decomposition of adsorbed SiCl3OC(CH3)(CHC(CH3)(O)) to adsorbed SiCl2OC(CH3)(CHC(CH3)(O)) and an adsorbed chlorine atom on the silicon-terminated (011) surface of RhSi in the MnP structure (indexed with b < a < c); rev-vdW-DF2; Si–Cl distance in the transition state, breaking bond: 2.27 Å; absolute value of the transition-state imaginary frequency, frozen slab: 104 1/cm; q_ads(TS), net Bader charge: -1.63 e; zero-point energy correction to the forward activation energy: -0.02 eV
the reaction SiBrCl2* → SiBrCl* + Cl* on Si-terminated C49-TiSi2(021) (axes a < c < b); rev-vdW-DF2 (remark: the saddle has no imaginary mode on a rigid slab; the barrier may be too low, as DFT didn't follow the whole path); Si–Cl distance in the transition state, breaking bond: 2.88 Å; q_ads(TS), net Bader charge: -0.75 e; zero-point energy correction to the forward activation energy: -0.03 eV
surface step SiCl2OC(CH3)(CHC(CH3)(O))* → SiClOC(CH3)(CHC(CH3)(O))* + Cl* on the Si-terminated CoSi2(111) surface; rev-vdW-DF2; Si–Cl distance in the transition state, breaking bond: 3.09 Å; absolute value of the transition-state imaginary frequency, frozen slab: 11 1/cm; q_ads(TS), net Bader charge: -1.68 e; zero-point energy correction to the forward activation energy: 0.00 eV